transition-state theory on rev-vdW-DF2//r2SCAN+rVV10 gives the reaction Si-H* + MoO2Cl2 → Si-Cl* + MoHO2Cl on H/Si(110) (1 H on each first-layer Si) (in-plane cell area 1.25 nm², pressure of the gas 10 Pa) (remark: this method missed its lab check on sticking probabilities; with estimated vibrations) a log10 of net reaction events per site per second at 150 °C, disregarding competing reactions of -12.6, a log10 of net reaction events per site per second at 250 °C, disregarding competing reactions of -10.3, a log10 of net reaction events per site per second at 350 °C, disregarding competing reactions of -8.7 and a log10 of net reaction events per site per second at 450 °C, disregarding competing reactions of -7.5.
ωB97X-D3(BJ) predicts that gaseous GaBr3(py) (name: tribromo(pyridine)gallium) has a Hirshfeld charge of the gallium atom of 0.34 e, a minimum Hirshfeld atomic charge q(Br) of -0.24 e, a most positive Br net atomic charge by Hirshfeld partitioning of -0.21 e and a Hirshfeld charge on the pyridine ligand of 0.34 e.
ωB97M-V//ωB97X-D3(BJ) predicts that bond scission in a free As(SH)2 molecule to form As(SH) and SH (remark: not checked against measurements) has an energy required to break the bond at T = 0 K of 2.53 eV.
DFT (PBEsol) gives anatase TiO2 with 1 Al for Ti and 1 Ta for Ti in 8 formula units (lowest arrangement found, stress-free, space group P-42m) (remark: not checked against measurements) a minimum Γ-point optical phonon wavenumber (24-atom cell, without LO/TO splitting) of 68 cm-1 and a highest long-wavelength optical phonon frequency (24-atom cell, no longitudinal-transverse splitting) of 845 cm-1.
DFT (r2SCAN) predicts that polar orthorhombic HfO2 (space group Pca2₁) ((101) thin film under +2% epitaxial strain, equal biaxial, single-domain, Cartesian 1 along the longest lattice vector, 3 along +P with fluorite as the zero of polarization) (remark: not checked against measurements) has a piezoelectric modulus d33,f of a laterally clamped film along the surface normal of -2.86 pm/V.
r2SCAN-D4//PBE0-D3(BJ) predicts that the gas-phase reaction Mn(acac)2 → Mn(acac) + acac (acac: acetylacetonato) (remark: not checked against measurements) has a ΔH_diss(298 K) of the bond of 428.4 kJ/mol.
HSE06 (relaxed in HSE06) gives one N atom replacing one O atom in a-InGaZnO4 cooled at a rate of 3 K ps⁻¹ (threefold O site in the pristine host, with Ga at 1.82 Å, Zn at 1.91 Å and In at 2.07 Å) (remark: a learned potential made the glass; not checked against measurements, and a related check on crystals missed; one site in one model) a (0/+1) level's depth below the conduction band minimum of 0.96 eV, a (−1/0) level's depth below the conduction band minimum of 0.33 eV, a (−1/+1) level relative to the valence band maximum of 1.99 eV, a (0/+1) level relative to the valence band maximum of 1.68 eV and a (−1/0) level relative to the valence band maximum of 2.31 eV.
RPBE ΔSCF on r2SCAN+rVV10 geometries gives a surface Cu atom (bonded to 8 Cu, and to N of the adsorbate; 0.1 Å above the adsorbate-free surface's top heavy atom) beside intact adsorbed pyridine on Cu(100) (clean surface) (coverage = 0.99/nm2) (remark: its lab check passed, but had no case like this) a Cu 2p3/2 core-level binding energy (CLBE, Fermi-level reference, aligned to one measured peak) of 932.57 eV and a Cu 2p3/2 relative binding energy (substrate line set to zero) of -0.24 eV.
ωB97X-D3(BJ) gives the gas-phase protolysis Cu(Me-amd) + N2H4 → Cu(NH2NH) + HMe-amd (HMe-amd: N,N'-dimethylacetamidine, Me-amd: N,N'-dimethylacetamidinate) a Cu-N distance (new bond, first product) of 1.84 Å, a Mayer bond order of the first product's new copper–nitrogen bond of 1.08, a q_Cu (Hirshfeld, product 1) of 0.32 e, a length of the new hydrogen–nitrogen bond in the second reaction product of 1.00 Å and a H–N Mayer bond order in the second product (new bond) of 0.97.
RPBE//r2SCAN+rVV10 predicts that the etch step (*O)3Si(OH) + HF(g) + NH3(g) → (*O)2SiF(OH) + *OH + NH3(g) (HF breaking the Si-O back bond, with NH3 as the proton's relay) on amorphous SiO2 with an OH coverage of 4.1 nm⁻² (at one SiO₄ unit with initial-state Si–O distances of 1.60, 1.63, 1.64 and 1.64 Å, lateral cell area 1.45 nm²) (remark: r2SCAN+rVV10 missed its lab check on barriers; a higher saddle may lie on the way; one patch of a glass that a learned potential made; one site of one small amorphous model; the saddle covers only a later part of the step; the saddle covers only part of the step; the surface is metastable, as it has a lower form) has a reverse activation barrier relative to the adsorbed products of 0.39 eV.
ωB97X-D3(BJ) predicts that gaseous WF5(SMe)⁺ (doublet, cation of: pentafluoro(methanethiolato)tungsten) has a highest Hirshfeld spin population among the fluorine atoms of 0.01 and a Hirshfeld spin population on the methanethiolato ligand of 0.96.
ωB97M-V/SMD//B3LYP-D4 gives the Si(OH)F2-OSi(OH)3 + HF2⁻ + NH4⁺ reaction (aqueous, Si-O cleavage, SiO2 cluster model) (1 M pre-complexed etchant, +3 explicit H2O, associative route, alternative to the lowest route found) (remark: this method missed its lab check) an effective activation Gibbs energy at 25 °C (maximum rise above the lowest preceding minimum, reactants included) of 43.9 kJ/mol.
RPBE ΔSCF on r2SCAN+rVV10 geometries gives an F atom (in F3S; bonded to S; one of 3 alike) of reacted SF6 (split into F3S (on Ru), 2 × F (on Al and Ru) and F (on Al)) on clean (110) surface of RuAl (coverage = 1.00/nm2) (remark: its lab check passed, but had no case like this; other products may be lower) a F 1s core-level binding energy (CLBE, Fermi-level reference, aligned to one measured peak) of 685.86 eV.
r2SCAN+rVV10 gives the etch step (*Ge)GeF3 + H2O(g) → *GeH + GeF3(OH)(g) (H2O breaking the last Ge-Ge back bond; once the site has reacted with 2 HF) on H-Ge(100) surface (2×1, 1 H on each dimer atom) (periodic slab with a lateral area of 1.28 nm²) a Ge-O distance at the transition state (a bond that the reaction forms) of 1.89 Å, a Ge-H distance at the transition state (a bond that the reaction forms) of 1.79 Å, a scissile O–H bond length in the transition structure of 1.36 Å, a TS bond distance of the Ge–Ge bond cleaved in the reaction of 2.86 Å and a lower limit of the transition-state imaginary vibrational frequency of 1259 cm-1.
rev-vdW-DF2 on r2SCAN+rVV10 geometries gives the reaction Si-CH3 + HBr → Si-Br + CH4 of one molecule with one Si-CH3 bond in methylated silica glass (SiCOH) with three Si atoms for every two methyl groups (simulation cell Si27C18O45H54) (mean value for 3 representative bonds) (remark: the same calculation in r2SCAN+rVV10 missed its lab check on reaction energies; the glass is a bond-switching model) a reaction energy E_rxn (w.r.t. the isolated molecule and bare glass, by-product outgassed, negative if downhill) of -0.90 eV.
rev-vdW-DF2 predicts that atomic S on the Ir(100) surface (1.7 S atoms/nm², most stable site) (remark: the real surface reconstructs, unlike this one) has a lowest of three vibrational eigenfrequencies with only the S atom free to move of 199 cm-1, a second lowest of the three S normal-mode frequencies in a rigid host of 200 cm-1 and a highest of three vibrational eigenfrequencies with only the S atom free to move of 307 cm-1.
DFT (r2SCAN) predicts that the N-for-O substitution in amorphous In-Ga oxide with 3 In to every 1 Ga (parent site O, CN = 4: Ga 1.95 Å, In 2.14 Å, In 2.26 Å, In 2.45 Å, Fermi level: CBM, references: ½N2, ½O2) (remark: a learned potential made the glass; not checked against measurements, and a related check on crystals missed; one site in one model) has an E_form, charge state +1 of 5.46 eV and an E_form, charge state -1 of 4.49 eV.
harmonic transition-state theory on rev-vdW-DF2 predicts that CH3CO* dissociation to CH3C* + O* on the RhAl(110) surface exposing both Al and Rh (remark: this method missed its lab check on barriers) has a log10(k1/s⁻¹), forward step, T = 200 °C of 0.7, a log10(k1/s⁻¹), forward step, T = 300 °C of 2.7, a log10(k1/s⁻¹), forward step, T = 400 °C of 4.1 and a log10(k_rev/s⁻¹) at 300 °C, per site at unit coverages of 2.6.
ωB97M-V/SMD//B3LYP-D4 gives the aqueous oxidation of the Si-Ge bond of SiH2(GeH3)-GeH3 (a cluster model of SiGe) by H2O2 with HCl (3 further explicit waters, etchant at 1 mol/L, its parts already together, one-step oxidation) (remark: this method missed its lab check; ωB97M-V's barriers for Ge and SiGe are far above those from measured etch rates) an effective activation Gibbs energy at 25 °C (maximum rise above the lowest preceding minimum, reactants included) of 139.5 kJ/mol and a log10 of the Eyring rate constant per bond (s⁻¹) at 25 °C and 1 M preassociated etchant of -11.6.
rev-vdW-DF2 predicts that one Rh atom on suspended single-layer 1H-TaS2 containing one Ta vacancy (remark: not checked against measurements; leaving the opening costs more) has a barrier to cross the sheet from its most stable binding site of 4.00 eV.
PBEsol ΔSCF on HSE06 geometries gives an In atom (bonded to 5 O at 2.06 to 2.38 Å; 2.5 Å from the defect's centre; 0.9 Å into the bixbyite In2O3 from the interface) at an O vacancy (charge +2; 1.2 Å into the amorphous Al2O3 from the interface) in a stack of amorphous Al2O3 on bixbyite In2O3(001) (remark: atoms' shifts narrowly missed their lab check; one small model of the interface) a change in the same atom's In 3d binding energy on introducing the defect of 0.93 eV, an initial-state part of the defect-induced In 3d BE shift (same atom, with vs. without the defect) of 0.94 eV and a final-state relaxation contribution to the In 3d BE shift vs. the same atom with no defect of -0.01 eV.
ωB97X-D3(BJ) gives the gas-phase reaction HfCp2Cl2 + SiH3NHSiH3 → Hf(N(SiH3)2)CpCl2 + CpH (second reactant: a molecular model of an imide bridge; surface modeled: silicon nitride) a S(products) − S(reactants) at 298 K and 1 bar of -0.8 J/(mol K) and a ZPE correction to ΔH_rxn of -3.4 kJ/mol.
harmonic transition-state theory on optB88-vdW//rev-vdW-DF2 gives IrCl3(ad) + H(ad) → IrCl2(ad) + HCl(ad) on IrSi(011) (Si termination, b < a < c) (remark: the same calculation in rev-vdW-DF2 missed its lab check on barriers; a bond is so stretched that an adsorbate may be little more than its pieces; a lower path, on which other bonds change too, may exist) a log10 of the forward rate coefficient in s⁻¹ per surface site at 200 °C, for unit coverages of the reactants of 3.0, a log10 of the forward rate coefficient in s⁻¹ per surface site at 300 °C, for unit coverages of the reactants of 4.9 and a log10 of the forward rate coefficient in s⁻¹ per surface site at 400 °C, for unit coverages of the reactants of 6.2.
DD-RSH-CAM predicts that Y-site Sn (Sn_{Y}) in cubic O3Y2 (site 8a, first coordination shell 6 × O, average site–O distance 2.28 Å) (remark: the carriers may be the host's own; a charge may not be stable; this method missed its lab check) has a lowest thermodynamically stable charge state of -3 e.
ωB97M-V//r2SCAN+rVV10 predicts that Pt(MeCp)Me3 adsorbed on bare bixbyite In2O3(111) (non-dissociative adsorption, θ = 0.56 nm⁻²) (remark: not checked against measurements) has an energy of adsorption, negative when adsorption is favorable of -1.29 eV.
rev-vdW-DF2 predicts that the reaction 3 Ir(acac)(CO)2(g) + 5 SiH3N(CH3)2(g) → Ir3Si5(s) + 3 CH3C(O)CHCCH2(g) + 2 CH3NCH2(g) + 3 HCN(g) + 9 CO(g) + 35/2 H2(g) (acac: acetylacetonate) (remark: this method missed its lab check, putting depositions too far uphill) has an electronic reaction energy ΔEr of 19.31 eV, a ΔG at 200 °C with each gas at 1 bar of -1.27 eV, a ΔG at 300 °C with each gas at 1 bar of -4.82 eV and a ΔG at 400 °C with each gas at 1 bar of -8.39 eV.
r2SCAN+rVV10 on rescaled rev-vdW-DF2 geometries gives one silicon atom incorporated on the scandium sublattice of Al3Sc at 4.9 Å below the Al/Sc-terminated (111) face (remark: the same calculation in rev-vdW-DF2 missed its lab check on pure metals) a Si_Sc defect formation energy with chemical potentials from solid Si and solid Sc of 3.49 eV.
LC-ωPBE-D3(BJ)/SMD//B3LYP-D4 gives the In-O bond-breaking reaction in aqueous etching of In silicate by the F⁻ ion (cluster model In(OH)2(H2O)-OSi(OH)3) (with 3 extra explicit water molecules and 1 M etchant, route where the new group first attaches to the metal) (remark: this method missed its lab check; includes the metal's uptake of water; the metal may hold too few waters; forms with a further bridge, which can be much lower, were left out) a Gibbs free energy of association of the separated reactants into the reactant complex at 25 °C of -5.2 kJ/mol, a Gibbs free energy of the first transition state (In-F bond formation) relative to the separated reactants at 25 °C of 11.4 kJ/mol, a free energy of intermediate 1 (bond not yet cleaved, new ligand other than water bound to the metal) at 25 °C with respect to the separated reactants of -21.8 kJ/mol, a TS2 free energy vs. free reactants (2 H transfers, 25 °C) of 9.4 kJ/mol, a Gibbs energy of the 2nd intermediate with respect to the infinitely separated reactants at 25 °C (bond retained, new group other than water coordinated to the metal) of -6.1 kJ/mol and a free energy at 25 °C of the third activated complex (cleavage of the In-O bond) with the separated reactants taken as zero of 7.9 kJ/mol.
B2GP-PLYP-D3(BJ)//ωB97X-D3(BJ) predicts that gaseous GaHCl (name: chlorohydridogallium) (remark: not checked against measurements) has a vertical ionization energy of 8.62 eV, an IE_ad of 7.50 eV, a vertical electron affinity EA_v of 1.36 eV, an adiabatic electron affinity of 1.90 eV and a vertical detachment energy of the anion of 2.30 eV.
LAK on r2SCAN geometries gives an O atom (bonded to 3 Ga; 3.87 Å from the defect) at interstitial H (charge +1; as a hydroxyl; nearest metals In at 2.4 Å, Ga at 2.5 Å, In at 2.6 Å, Ga at 3.0 Å and Ga at 3.4 Å) in amorphous In-Ga oxide (In:Ga = 1:5) (remark: such values missed their lab check; a learned potential made the glass) a NQCC C_Q for ¹⁷O of 5.76 MHz.
rev-vdW-DF2 predicts that SnS2 on HfS2 (antiparallel heterobilayer, AbC BaC stacking) (stacking sequence read from the bottom up, capital letters denote anions, lattice-matched by strain) (remark: not checked against measurements) has a potential step (top vacuum minus bottom vacuum) of -61.2 mV, a rigid-layer shear (C) mode frequency of 14.0 cm-1 and a rigid-layer breathing mode frequency of 31.9 cm-1.
DFT (PBEsol) gives Chevrel-phase Mo3Te4 (r²SCAN geometry) a resistivity–mean free path product for transport along a, constant-λ approximation of 78.6 ×10⁻¹⁶ Ω m², a ρ₀λ product along c (constant mean free path approximation) of 140 ×10⁻¹⁶ Ω m² and a ρ×λ figure of merit (constant mean free path, from the isotropic average of the conductivity tensor) of 92.1 ×10⁻¹⁶ Ω m².